{"compound": "Ag3GeO4", "space_group": "P-43n", "system": "(210) surface", "method": "r²SCAN", "surface energy σ [J/m²]": 0.70}